Calculated properties

[PBEsol] rock salt SnSb in Fm-3m (remark: doubtful): density of states within about 0.2 eV of the Fermi energy = 0.458 states/eV per atom
[LDA] trigonal Sn2CGe in P3m1, (11-20) surface, 5.9 Å film (remark: doubtful): density of states within about 0.2 eV of the Fermi energy = 0.235 states/eV per atom